GaAl7N8 [Cm], Ag on Al's site, an ordered alloy, on the 2a site with 4 N neighbours at a mean 1.90 Å, with the pure elements as reservoirs
functional: r²SCAN with HSE06 band edges
remark: not converged with the cell's size; not checked against measurements
formation energy with Fermi level in mid gap: 7.52 eV
most stable charge with Fermi level in mid gap: -1 e

rhombohedral barium titanate [R3m], substitutional Ru impurity at the Ba site (RuBa), under the most favourable growth conditions for the dopant, Δμ_Ru = 0 eV and Δμ_Ba = -5.1 eV relative to the elemental phases
functional: r²SCAN with HSE06 band edges
remark: not checked against measurements
formation energy with Fermi level in mid gap: 2.31 eV

2H-molybdenum diselenide, substitutional Sc impurity at the Mo site (ScMo), chemical potentials referenced to the elemental phases
functional: rev-vdW-DF2 with HSE06 band edges
remark: not checked against measurements
formation energy with Fermi level in mid gap: -0.41 eV
most stable charge with Fermi level in mid gap: -2 e

wurtzite indium nitride [P63mc], Pd interstitial defect (Pd_i), chemical potentials referenced to the elemental phases
functional: r²SCAN with HSE06 band edges
remark: an unsure finite-size correction; a lower state may be missing; not checked against measurements
formation energy with Fermi level in mid gap: 2.81 eV
most stable charge with Fermi level in mid gap: 2 e

magnesium zinc selenide MgZn3Se4 [P-43m], substitutional H impurity at the Se site (HSe), ordered structure, atoms exchanged with the bulk elements
functional: r²SCAN with HSE06 band edges
remark: not checked against measurements
formation energy with Fermi level in mid gap: 2.82 eV
most stable charge with Fermi level in mid gap: 1 e

cubic strontium titanate, K interstitial defect (K_i), chemical potentials referenced to the elemental phases
functional: r²SCAN with HSE06 band edges
remark: a lower state may be missing; not checked against measurements
formation energy with Fermi level in mid gap: 4.33 eV
most stable charge with Fermi level in mid gap: 1 e

cubic boron nitride, substitutional vanadium impurity at the B site, chemical potentials referenced to the elemental phases
functional: HSE06 hybrid DFT
remark: a hybrid suits this metal reservoir poorly; not checked against measurements
formation energy with Fermi level in mid gap: 5.09 eV
most stable charge with Fermi level in mid gap: 0.00 e
formation energy with Fermi level at valence band top (charge +2): 2.92 eV
formation energy with Fermi level at valence band top (charge +1): 3.17 eV
formation energy with Fermi level at valence band top (charge 0): 5.09 eV
formation energy with Fermi level at valence band top (charge -1): 10.54 eV

PbZrO3 (lead zirconate) [Pbam], substitutional K impurity at the Pb site (KPb), Wyckoff 4h site, 8 O neighbours at 2.73 Å on average, chemical potentials of the pure elements
functional: rev-vdW-DF2 with HSE06 band edges
remark: not checked against measurements
formation energy with Fermi level in mid gap: -1.58 eV
most stable charge with Fermi level in mid gap: -1 e

tellurantimony (antimony telluride), Fe interstitial defect (Fe_i), chemical potentials referenced to the elemental phases
functional: r²SCAN+rVV10 with HSE06 band edges
remark: an unsure finite-size correction; a lower state may be missing; not checked against measurements
formation energy with Fermi level in mid gap: 1.39 eV
most stable charge with Fermi level in mid gap: 1 e

wurtzite cadmium selenide [P63mc], substitutional vanadium impurity at the Cd site, chemical potentials referenced to the elemental phases
functional: rev-vdW-DF2 with HSE06 band edges
remark: not checked against measurements
formation energy with Fermi level in mid gap: 0.29 eV
most stable charge with Fermi level in mid gap: 1 e

Ga7AlAs8 [F-43m], Sn on Al's site, an ordered alloy, with the pure elements as reservoirs
functional: HSE06 hybrid DFT
remark: not checked against measurements
formation energy with Fermi level in mid gap: 1.31 eV
most stable charge with Fermi level in mid gap: 1 e
formation energy with Fermi level at valence band top (charge +1): 0.56 eV

gallium aluminum antimonide GaAlSb2 [P-4m2], substitutional N impurity at the Sb site (NSb), ordered structure, atoms exchanged with the bulk elements
functional: HSE06 hybrid DFT
remark: not checked against measurements
formation energy with Fermi level in mid gap: 1.19 eV
most stable charge with Fermi level in mid gap: 0.00 e
formation energy with Fermi level at valence band top (charge 0): 1.19 eV
formation energy with Fermi level at valence band top (charge -2): 3.31 eV

BiSbTe3 [P2/m], substitutional Ge impurity at the Te site (GeTe), ordered alloy, 2n site with mixed 1 Sb / 2 Bi coordination, mean distance 3.04 Å, atoms exchanged with the pure elemental phases
functional: r²SCAN+rVV10 with HSE06 band edges
remark: an unsure finite-size correction; not checked against measurements
formation energy with Fermi level in mid gap: 1.43 eV
most stable charge with Fermi level in mid gap: -2 e

Ge4SSe3 [P-1], substitutional H impurity at the Se site (HSe), ordered alloy phase, 2i site with 3 Ge in the first coordination shell, ⟨d⟩ = 2.57 Å, atoms exchanged with pure-element reservoirs
functional: r²SCAN+rVV10 with HSE06 band edges
remark: not checked against measurements
formation energy with Fermi level in mid gap: 1.92 eV
most stable charge with Fermi level in mid gap: -1 e

sphalerite zinc telluride, substitutional Cd impurity at the Zn site (CdZn), chemical potentials referenced to the elemental phases
functional: r²SCAN+rVV10 with HSE06 band edges
remark: not checked against measurements
formation energy with Fermi level in mid gap: 0.14 eV
most stable charge with Fermi level in mid gap: 0.00 e

B-niobium pentoxide [C2/c], substitutional Na impurity at the Nb site (NaNb), chemical potentials referenced to the elemental phases
functional: rev-vdW-DF2 with HSE06 band edges
remark: not checked against measurements
formation energy with Fermi level in mid gap: 8.50 eV
most stable charge with Fermi level in mid gap: -4 e

orthorhombic molybdenum trioxide, W interstitial defect (W_i), chemical potentials referenced to the elemental phases
functional: r²SCAN+rVV10 with HSE06 band edges
remark: a lower state may be missing; an unsure finite-size correction; not checked against measurements
formation energy with Fermi level in mid gap: -4.21 eV
most stable charge with Fermi level in mid gap: 5 e

zinc-blende AlP [F-43m], Sc on Al's site, with the pure elements as reservoirs
functional: r²SCAN with HSE06 band edges
remark: not checked against measurements
formation energy with Fermi level in mid gap: -0.31 eV
most stable charge with Fermi level in mid gap: 0.00 e

zircon-type hafnium silicate, Fe interstitial defect (Fe_i), chemical potentials referenced to the elemental phases
functional: r²SCAN with HSE06 band edges
remark: a lower state may be missing; not checked against measurements
formation energy with Fermi level in mid gap: 3.91 eV
most stable charge with Fermi level in mid gap: 1 e

Bi3SbTe6 [R-3m], Si interstitial defect (Si_i), ordered structure, atoms exchanged with the bulk elements
functional: rev-vdW-DF2 with HSE06 band edges
remark: a lower state may be missing; not checked against measurements
formation energy with Fermi level in mid gap: 1.41 eV
most stable charge with Fermi level in mid gap: 2 e

magnesium aluminate spinel [Fd-3m], substitutional Br impurity at the O site (BrO), chemical potentials referenced to the elemental phases
functional: r²SCAN with HSE06 band edges
remark: not converged with the cell's size; not checked against measurements
formation energy with Fermi level in mid gap: 5.86 eV
most stable charge with Fermi level in mid gap: 1 e

Zn2SnO4 [P4122], interstitial Si, with the pure elements as reservoirs
functional: rev-vdW-DF2 with HSE06 band edges
remark: a lower state may be missing; the guest may have taken a host atom's site; an unsure finite-size correction; not checked against measurements
formation energy with Fermi level in mid gap: -3.68 eV
most stable charge with Fermi level in mid gap: 4 e

cubic Sc2O3 [Ia-3], Fe on Sc's site, on the 8a site with 6 O neighbours at a mean 2.12 Å, with the pure elements as reservoirs
functional: HSE06 hybrid DFT
remark: a hybrid suits this metal reservoir poorly; not checked against measurements
formation energy with Fermi level in mid gap: 5.27 eV
most stable charge with Fermi level in mid gap: 0.00 e
formation energy with Fermi level at valence band top (charge +3): 3.45 eV
formation energy with Fermi level at valence band top (charge +2): 3.62 eV
formation energy with Fermi level at valence band top (charge +1): 4.34 eV
formation energy with Fermi level at valence band top (charge 0): 5.27 eV

orthorhombic antimony selenide, H interstitial defect (H_i), chemical potentials referenced to the elemental phases
functional: HSE06 hybrid DFT
remark: a lower state may be missing; not checked against measurements
formation energy with Fermi level in mid gap: 0.34 eV
most stable charge with Fermi level in mid gap: 1 e
formation energy with Fermi level at valence band top (charge +1): -0.38 eV
formation energy with Fermi level at valence band top (charge -1): 1.69 eV